Simulation summary

Calculations on Zn2CdMgTe4 [I-42m] with PET-OMAD-S (machine-learned potential) yield an elastic modulus C44 of 22.62 GPa, a ν (Hill average) of 0.320, a speed of sound (longitudinal, polycrystalline) of 3.517 km/s, a transverse wave speed cT in a polycrystalline solid of 1.811 km/s and a Debye temperature from elastic wave velocities of 192.7 K.

With SevenNet-0 (machine-learned potential), we obtain for LaPtAs [P63/mmc] an elastic modulus C44 of 20.24 GPa, a ν (Hill average) of 0.395, a speed of sound (longitudinal, polycrystalline) of 3.569 km/s, a transverse wave speed cT in a polycrystalline solid of 1.487 km/s and a Debye temperature from elastic wave velocities of 176.5 K.

With optPBE-vdW, we obtain for InAgMg [F-43m] an elastic modulus C44 of 14.27 GPa, a ν (Hill average) of 0.374, a speed of sound (longitudinal, polycrystalline) of 3.371 km/s, a transverse wave speed cT in a polycrystalline solid of 1.514 km/s and a Debye temperature from elastic wave velocities of 176.8 K.

With PET-OMat-S (machine-learned potential), we obtain for NiCo2SiGe [P-6m2] an elastic modulus C44 of 78.25 GPa, a ν (Hill average) of 0.337, a speed of sound (longitudinal, polycrystalline) of 6.031 km/s, a transverse wave speed cT in a polycrystalline solid of 2.988 km/s and a Debye temperature from elastic wave velocities of 431.5 K.

Calculations on Al3In4P6As [R3m] with PET-OMAD-S (machine-learned potential) yield an elastic modulus C44 of 28.92 GPa, a ν (Hill average) of 0.293, an empirical Vickers hardness estimate of 5.069 GPa, a speed of sound (longitudinal, polycrystalline) of 5.338 km/s, a transverse wave speed cT in a polycrystalline solid of 2.886 km/s and a Debye temperature from elastic wave velocities of 334.4 K.

With PET-MAD-S 1.6 (machine-learned potential), we obtain for Ag2MgGeSe4 [I-4] an elastic modulus C44 of 17.38 GPa, a ν (Hill average) of 0.372, a speed of sound (longitudinal, polycrystalline) of 3.582 km/s, a transverse wave speed cT in a polycrystalline solid of 1.617 km/s and a Debye temperature from elastic wave velocities of 183.8 K.

Calculations on In4AuPd [P4/mmm] with PET-OMat-S (machine-learned potential) yield an elastic modulus C44 of 28.30 GPa, a ν (Hill average) of 0.306, a speed of sound (longitudinal, polycrystalline) of 3.164 km/s, a transverse wave speed cT in a polycrystalline solid of 1.673 km/s and a Debye temperature from elastic wave velocities of 194.1 K.

Calculations on CuNb5 [P4/mmm] with MACE-MPA-0 (machine-learned potential) yield an elastic modulus C44 of 27.89 GPa, a ν (Hill average) of 0.395, a speed of sound (longitudinal, polycrystalline) of 5.135 km/s, a transverse wave speed cT in a polycrystalline solid of 2.136 km/s and a Debye temperature from elastic wave velocities of 278.2 K.

Calculations on LaNiN [P42/mmc] with MACE-MPA-0 (machine-learned potential) yield an elastic modulus C44 of 26.55 GPa, a ν (Hill average) of 0.346, a speed of sound (longitudinal, polycrystalline) of 4.783 km/s, a transverse wave speed cT in a polycrystalline solid of 2.323 km/s and a Debye temperature from elastic wave velocities of 304.4 K.

Calculations on CoMo2 [I4/mcm] with PET-OMat-S (machine-learned potential) yield an elastic modulus C44 of 106.3 GPa, a ν (Hill average) of 0.331, a speed of sound (longitudinal, polycrystalline) of 6.074 km/s, a transverse wave speed cT in a polycrystalline solid of 3.054 km/s and a Debye temperature from elastic wave velocities of 423.2 K.

With PET-OMat-S (machine-learned potential), we obtain for CuNiIrBa [R3m] an elastic modulus C44 of 10.08 GPa and a ν (Hill average) of 0.331.

With MACE-MPA-0 (machine-learned potential), we obtain for TiHf2Al [P4/mmm] an elastic modulus C44 of 86.35 GPa, a ν (Hill average) of 0.325, a speed of sound (longitudinal, polycrystalline) of 4.444 km/s, a transverse wave speed cT in a polycrystalline solid of 2.261 km/s and a Debye temperature from elastic wave velocities of 281.0 K.

Calculations on magnesium orthogermanate (Mg2GeO4) [I-42d] with rigid-ion Morse (force field) yield an elastic modulus C44 of 60.28 GPa, a frequency of the highest optical mode at Γ in the computed cell of 872.8 cm⁻¹ and a ν (Hill average) of 0.362.

With HSE06, we obtain for SnCuMg2 [P4/mmm] (remark: doubtful: it relaxed to a cell whose proportions differ from the given one's by over 8%) an elastic modulus C44 of 21.92 GPa.

With SevenNet-0 (machine-learned potential), we obtain for RhIn2 [P4/mmm] an elastic modulus C44 of 11.97 GPa, a ν (Hill average) of 0.407, a speed of sound (longitudinal, polycrystalline) of 3.679 km/s, a transverse wave speed cT in a polycrystalline solid of 1.459 km/s and a Debye temperature from elastic wave velocities of 176.3 K.

With PET-MAD-S 1.6+D3(BJ) (machine-learned potential), we obtain for Zn5HgSe6 [P3m1] an elastic modulus C44 of 21.77 GPa, a ν (Hill average) of 0.318, a speed of sound (longitudinal, polycrystalline) of 3.969 km/s, a transverse wave speed cT in a polycrystalline solid of 2.052 km/s and a Debye temperature from elastic wave velocities of 239.1 K.